Computed values

monoclinic Co₂MnNi₄ (space group Cm) by PBEsol → D(E) averaged from about 0.4 eV below to about 0.4 eV above EF 1.383 states/eV per atom, spin polarisation of the electronic states near the Fermi level -36.73 %, maximum site-projected spin moment 1.680 Bohr magnetons
Pt4Cd3Al (space group Fmmm) by HSE06 → D(E) averaged from about 0.4 eV below to about 0.4 eV above EF 0.206 states/eV per atom
orthorhombic LaSi₃Sr (space group Cmcm), neutral La antisite on the Sr site (LaSr), calculated in a cell of 30 atoms by r2SCAN → D(E) averaged from about 0.4 eV below to about 0.4 eV above EF 0.528 states/eV per atom
monoclinic C₇GeSi₇W (space group Cm), intermediate defect pair by r2SCAN → D(E) averaged from about 0.4 eV below to about 0.4 eV above EF 0.201 states/eV per atom
trigonal C₃Nb₂Ta₄ (space group P31m), neutral Ta self-interstitial (Taᵢ), calculated in a cell of 27 atoms by PBEsol → D(E) averaged from about 0.4 eV below to about 0.4 eV above EF 0.362 states/eV per atom
NbNi2 (space group P63/mmc), neutral Ni vacancy (site 1 of 2), 36-atom cell by HSE06 → D(E) averaged from about 0.4 eV below to about 0.4 eV above EF 0.944 states/eV per atom
rhombohedral AlNZr₂ (space group R3̄m), neutral Al antisite on the Zr site (AlZr), calculated in a cell of 52 atoms by HSE06 → D(E) averaged from about 0.4 eV below to about 0.4 eV above EF 0.313 states/eV per atom
rhombohedral ordered Ta₀.₂₅Nb₀.₇₅S₂ (space group R3m) by r2SCAN+rVV10 (remark: doubtful: the cells may differ in a second way, such as a distortion that only some of them made, so their differences needn't come from the stated change) → D(E) averaged from about 0.4 eV below to about 0.4 eV above EF 0.605 states/eV per atom